First-principles data

- interstitial Ga atom located within the sheet of suspended monolayer GaS: dielectric-dependent range-separated hybrid r2SCAN (remark: the defect holds the carrier little better than the perfect sheet does; such values missed their lab check) charge-state transition level (+1/+2) referenced to the VBM -0.12 eV, charge-state transition level (+1/+2) under the CBM 4.41 eV, position of the +2/+1 defect transition level relative to E_vac -7.46 eV
- polar orthorhombic (Pca21) HfO2 with V on 3.12% of the cation sites and N on 1.56% of the anion sites, cell and ions relaxed to zero stress, single Hf31VO63N SQS cell: DFT-HSE06 (remark: not checked against measurements) cell parameter a 5.255 angstrom, b-axis lattice parameter 5.025 angstrom, unit-cell edge c 5.058 angstrom
- potassium–molybdenum neutral-atom pair in isolation, lowest-energy electronic solution found, vs. two non-interacting atoms: scalar-relativistic Hartree-Fock (remark: not checked against measurements) interatomic potential energy U(r) at r = 0.6 Å 838.5 eV, interatomic potential energy U(r) at r = 0.7 Å 515.1 eV, interatomic potential energy U(r) at r = 0.8 Å 321.9 eV, interatomic potential energy U(r) at r = 0.9 Å 202.0 eV, interatomic potential energy U(r) at r = 1 Å 131.7 eV, interatomic potential energy U(r) at r = 1.1 Å 89.09 eV
- amorphous InGaZnO4, O atom (bonded to 2 In, 1 Ga and 1 Zn; to 1 In, 1 Ga and 2 Zn without the defect; 2.35 Å from the defect) at an O vacancy (charge +2; the missing O was bonded to 1 In and 3 Zn; nearest metals Zn at 2.0 Å, In at 2.2 Å, Zn at 2.4 Å, Zn at 2.7 Å and Zn at 3.3 Å): LAK on r2SCAN geometries (remark: such values missed their lab check; a learned potential made the glass; includes a lasting rearrangement of the glass) ¹⁷O quadrupole coupling constant (C_Q) 2.63 MHz
- dissociative electron ionisation of an isolated GeFBr molecule into GeBr⁺, atomic fluorine and 2 outgoing electrons: B2GP-PLYP-D3(BJ)//ωB97X-D3(BJ) (remark: not checked against measurements) thermochemical threshold at 0 K 12.61 eV
- clean C54-TiSi2(001) slab, surface Ti atom (bonded to 8 Si, and to 5 C of the adsorbate; 0.5 Å above the adsorbate-free surface's top heavy atom) beside reacted Pt(MeCp)Me3 (split into C3H9Pt (on Si and Ti) and C6H7 (on Ti)), adsorbed at an areal density of 0.64/nm²: r2SCAN ΔSCF on r2SCAN+rVV10 geometries (remark: its lab check passed, but had no case like this; the thin slab distorts; the surface is metastable, as it has a lower form; its calibration, in a metal, may not carry over; other products may be lower) binding energy Eb of the titanium 2p3/2 level with respect to the Fermi energy after calibration to one experimental line 454.25 eV
- germanium–hafnium neutral-atom pair in isolation, vs. Ecm, classical scattering on the repulsive part of V(r), lowest state found: scalar-relativistic LDA (remark: not checked against measurements) momentum-transport cross section for collisions at 100 eV 4.50 Å², momentum-transport cross section for collisions at 300 eV 2.89 Å², momentum-transport cross section for collisions at 1000 eV 1.64 Å², momentum-transport cross section for collisions at 3000 eV 0.926 Å²
- monolayer puckered SnSe (free-standing) containing P_Se: rev-vdW-DF2 (remark: depends on the cell's size; a lower bound, as the guest's own compounds aren't counted; not checked against measurements) E_f (q = 0), Sn-rich, μ_P from black P 0.80 eV, E_f (q = 0), Se-rich, μ_P from black P 1.49 eV
- NiSi (Pnma), MnP-type structure, axes b < a < c, in compression along [001], other stresses relaxed: DFT-r2SCAN strain energy at 0.8% compressive strain 0.4 meV per atom, strain energy at 2% compressive strain 2.5 meV per atom, strain energy at 4% compressive strain 9.4 meV per atom, strain energy at 6% compressive strain 20.7 meV per atom, strain energy at 8% compressive strain 35.4 meV per atom, strain energy at 9% compressive strain 43.2 meV per atom
- SiOCH, modeled as methylated amorphous SiO2 with 2.8 Si-CH3 and 1.4 OH per nm², bis(ethylcyclopentadienyl)ruthenium adsorbed on a full inhibitor layer of methanesulfonic acid (bound by MeSO3H + OH* → CH3SO3* + H2O; 0.7 per nm²), 10 Pa gas pressure, 1.45 nm² cell: transition-state theory on ωB97M-V//r2SCAN+rVV10 (remark: not checked against measurements; one patch of a glass that a learned potential made; the slab may have a lower form; with estimated vibrations) log10 of the equilibrium site occupancy (fraction of sites) by the intact molecule at 250 °C, neglecting reactions -7.9
- elementary step AlBrI3* → AlI3* + Br* on the Al-terminated (110) surface of γ-TiAl: rev-vdW-DF2 (remark: a reactant or product has no intact minimum) Al-Br bond length in the transition state (breaking bond) 4.62 angstrom, ν_imag of the transition state (magnitude, slab frozen) 11 cm⁻¹, net Bader charge on the adsorbate in the activated complex -2.48 e, ΔZPE‡ (forward) 0.00 eV
- cubic AlRh (#221), random distribution of rhodium vacancies, defect-to-lattice-site ratio 11.8:100, corresponding to 24% of the rhodium positions: LDA on PBEsol geometries DOS at EF 0.28 states/(eV atom)